Simulation summary

La14MgIn in P4/mmm, (001) surface, terminated by 4 La over La2MgIn
functional: r2SCAN meta-GGA
work function: 2.89 eV

orthorhombic perovskite yttrium cobaltite, O_{i}, in equilibrium with the phases into which the crystal would decompose
functional: r2SCAN with HSE06 band edges
remark: further charges may be stable
formation energy with Fermi level at valence band top (charge 0): 3.53 eV

C5H9ErN2O8 in C2221, (100) surface, terminated by half a layer of H6C4 over 2 H, from the bulk band edges
functional: HSE06 hybrid DFT
remark: 4f levels left out
ionization energy: 8.04 eV

GaGeO3 in P-31m, (10-10) surface, ending in GaO2 over Ge2O2, from the bulk band edges
functional: HSE06 hybrid DFT
electron affinity: 3.58 eV

RbTmO2 in R-3m, C_{O}
functional: r2SCAN with HSE06 band edges
remark: further charges may be stable
unpaired electrons (charge +4): 0.00
unpaired electrons (charge 0): 2
unpaired electrons (charge -1): 1
unpaired electrons (charge -2): 0.00

half-Heusler ScAuSn, Sc_{i}, in the growth that favours it most
functional: r2SCAN with HSE06 band edges
remark: further charges may be stable
formation energy with Fermi level at valence band top (charge +3): 2.03 eV
formation energy with Fermi level at valence band top (charge +2): 2.17 eV
formation energy with Fermi level at valence band top (charge +1): 2.40 eV
formation energy with Fermi level at valence band top (charge 0): 2.69 eV

Y3ZrO6 in R-3, (21-31) surface, ending in O over 2 O and, on the other side, ending in O over Zr
functional: r2SCAN meta-GGA
mean tensile surface stress averaged over directions: 0.8 N/m

HfCo2Si2 in I4/mmm, single Co ↔ Si site swap, charge: 0
functional: r2SCAN meta-GGA
energy to exchange two nearby atoms: 2.74 eV

LaBiAl2O6 in Imm2, (130) surface, terminated by half a layer of LaO over O, from the bulk band edges
functional: r2SCAN meta-GGA
ionization energy: 5.83 eV

Mg6CdZnO8 in P4/mmm, N_{O}, site 2f at 0 0.5 0, in the growth that favours it most
functional: r2SCAN with HSE06 band edges
formation energy with Fermi level in mid gap: 2.90 eV

CdS (cadmium sulphide) in P63mc, S_{i}, in the growth that favours it most
functional: r2SCAN+rVV10 with HSE06 band edges
formation energy with Fermi level at valence band top (charge +2): 0.73 eV
formation energy with Fermi level at valence band top (charge +1): 0.97 eV
formation energy with Fermi level at valence band top (charge 0): 1.51 eV
formation energy with Fermi level at valence band top (charge -2): 5.99 eV

ordered ZnSe0.5S0.5 in P3m1, (01-12) surface, terminated by half a layer of Zn over Se, from the bulk band edges
functional: HSE06 hybrid DFT
electron affinity: 3.77 eV